First-principles data

NaCaAs in F-43m, no. 216 was studied in MN15, where its computed electronic band gap equals 3.2 eV.
Bi2O2Te in I4/mmm, no. 139 (biaxial ε∥ = +1.6%, (001) plane) was studied in TM, where its computed electronic band gap equals 0.0 eV.
Rb6Au4BrCl in I4/mmm was studied in PBEsol, where its computed electronic band gap equals 0.8 eV.
Sr5TeS3Se in Cm, no. 8 was studied in r2SCAN, where its computed electronic band gap equals 2.3 eV.